## the reaction CH3OH* → CH3O* + H* on Mo(110) precovered with 2.9 (CH3)3CN per nm², 1.75 nm² cell
RPBE//rev-vdW-DF2 results
remark: any barrier to entering the layer is left out
energy of the activated complex relative to the reactant in the gas phase: 0.76 eV

## reaction Ni(CH2CHCH2)(Cp)* → Ni(CH2CHCH)(Cp)* + H* on Si-terminated NiSi2(111) precovered with 5.2 CH3 per nm², in-plane cell area 1.15 nm²
RPBE//rev-vdW-DF2 results
energy of the activated complex relative to the reactant in the gas phase: 2.47 eV

## the reaction AlH3(N(CH3)3)* → AlH3* + N(CH3)3* on Al-terminated γ-TiAl(110) precovered with 8.8 CH3 per nm², 1.37 nm² cell
RPBE//rev-vdW-DF2 results
remark: the surface itself rearranges; counts from the reactant's rearranged layer; the search may have missed a lower arrangement of the layer; may include a further rebuilding of the surface; the layer is metastable; only an estimate, as no saddle converged
energy of the activated complex relative to the reactant in the gas phase: 0.01 eV
E_TS(covered) − E_TS(clean), both relative to the gas phase: 0.22 eV

## reaction Ru(dmbd)(CO)3* → Ru(CH3C(CH2)C(CH2)CH2)(CO)3* + H* on Ru(10-15) precovered with 1.2 dmbd per nm², 1.69 nm² cell, dmbd: 2,3-dimethylbutadiene
optB88-vdW//rev-vdW-DF2 results
remark: the same calculation in rev-vdW-DF2 missed its lab check on clean surfaces' barriers
energy of the activated complex relative to the reactant in the gas phase: -3.12 eV

## reaction Ir(MeCp)(cod)* → Ir(cyclo[C(CH2)CHCHCHCH])(cod)* + H* on Ir(211) precovered with 1.1 (MeCp) per nm², 1.82 nm² cell, cod: 1,5-cyclooctadiene
RPBE//rev-vdW-DF2 results
energy of the activated complex relative to the reactant in the gas phase: 0.38 eV

## the reaction Si2H6* → 2 SiH3* on Rh(211) precovered with 1.7 hfac per nm², 1.78 nm² cell, hfac: hexafluoroacetylacetonate
RPBE//rev-vdW-DF2 results
remark: the layer has a lower arrangement that the search missed; the layer rearranges into a higher form than its reference, and a lower one may exist; the search may have missed a lower arrangement of the layer; the path may rise further; only an estimate, as no saddle converged
energy of the activated complex relative to the reactant in the gas phase: 1.11 eV

## the reaction Co(Me-amd)2* → Co(CH3NC(CH3)NCH2)(Me-amd)* + H* on Co/Si-terminated CoSi(100) precovered with 2.6 N(CH3)2 per nm², 1.56 nm² cell, Me-amd: N,N'-dimethylacetamidinate
RPBE//rev-vdW-DF2 results
energy of the activated complex relative to the reactant in the gas phase: 2.11 eV

## cleavage of Si2H6* into SiH3SiH2* + H* on a tetragonal MoSi2(112) slab terminated by Si and pre-covered by 9.7 CO per nm², in-plane cell area 1.24 nm²
RPBE//rev-vdW-DF2 results
remark: the layer has a lower arrangement that the search missed; the surface itself rearranges; the layer rearranges into a higher form than its reference, and a lower one may exist; may include a further rebuilding of the surface; a lower path may have been missed; any barrier to entering the layer is left out; the top lies below the separated reactants or products
energy of the activated complex relative to the reactant in the gas phase: 1.45 eV

## the reaction SiCl4* → SiCl3* + Cl* on Si-terminated CoSi2(111) precovered with 3.4 acac per nm², 1.49 nm² cell, acac: acetylacetonate
r²SCAN+rVV10//rev-vdW-DF2 results
remark: the same calculation in rev-vdW-DF2 missed its lab check on clean surfaces' barriers; the layer has a lower arrangement that the search missed; the barrier may be too high, as the path starts above the reactants' lowest state; the surface itself rearranges; counts from the reactant's rearranged layer; the top may be too high, as its layer is in a higher form than the reactant's; the barrier may be too low, as DFT didn't follow the whole path
energy of the activated complex relative to the reactant in the gas phase: 1.96 eV

## Si3H8* → SiH3SiH2* + SiH3* on Si-terminated TaSi2(10-12) with 7.9 CH3O nm⁻² preadsorbed, in-plane cell area 1.53 nm²
optB88-vdW//rev-vdW-DF2 results
remark: the same calculation in rev-vdW-DF2 missed its lab check on clean surfaces' barriers; the layer has a lower arrangement that the search missed; the surface itself rearranges; counts from the reactant's rearranged layer; the top may be too high, as its layer is in a higher form than the reactant's; the search may have missed a lower arrangement of the layer; may include a further rebuilding of the surface; getting through the layer probably has a higher barrier; only an estimate, as no saddle converged
energy of the activated complex relative to the reactant in the gas phase: 1.28 eV

## reaction NiCp(NO)* → Ni(cyclo[CCHCHCHCH])(NO)* + H* on Ni/Si-terminated NiSi(111) precovered with 4.3 I per nm², in-plane cell area 1.16 nm²
RPBE//rev-vdW-DF2 results
remark: the barrier may be too high, as the path starts above the reactants' lowest state; the layer rearranges into a higher form than its reference, and a lower one may exist
energy of the activated complex relative to the reactant in the gas phase: 2.29 eV
E_TS(covered) − E_TS(clean), both relative to the gas phase: 1.68 eV

## reaction RhF6* → RhF5* + F* on Si-terminated MnP-type RhSi(011) (axes b < a < c) precovered with 10.1 F per nm², in-plane cell area 1.58 nm²
RPBE//rev-vdW-DF2 results
remark: the layer has a lower arrangement that the search missed; the saddle has no imaginary mode on a rigid slab; a structure isn't fully relaxed; the surface itself rearranges; the layer rearranges into a higher form than its reference, and a lower one may exist; may include a further rebuilding of the surface; any barrier to entering the layer is left out
energy of the activated complex relative to the reactant in the gas phase: -3.54 eV

## elementary step AlH(CH3)2* → Al(CH3)2* + H* on RuAl(100) (Al termination) with CO pre-adsorbed at 11.2 per nm², in-plane cell area 1.07 nm²
RPBE//rev-vdW-DF2 results
remark: the surface itself rearranges; the layer rearranges into a higher form than its reference, and a lower one may exist
energy of the activated complex relative to the reactant in the gas phase: 3.62 eV

## reaction Cu(P(CH3)3)(Cp)* → Cu(P(CH3)3)* + (Cp)* on Al-terminated θ-CuAl2(001) precovered with 21.9 Cu per nm², in-plane cell area 1.83 nm²
rev-vdW-DF2 results
remark: this method missed its lab check on clean surfaces' barriers; the layer has a lower arrangement that the search missed; the saddle has no imaginary mode on a rigid slab; the layer is metastable
energy of the activated complex relative to the reactant in the gas phase: -2.60 eV
E_TS(covered) − E_TS(clean), both relative to the gas phase: -0.87 eV

## elementary step NbCl5* → NbCl4* + Cl* on NbSi2(10-12) (Si termination) with CH3 pre-adsorbed at 6.5 per nm², in-plane cell area 1.53 nm²
rev-vdW-DF2 results
remark: this method missed its lab check on clean surfaces' barriers; the surface itself rearranges; the layer rearranges into a higher form than its reference, and a lower one may exist; may include a further rebuilding of the surface; getting through the layer probably has a higher barrier
energy of the activated complex relative to the reactant in the gas phase: 0.07 eV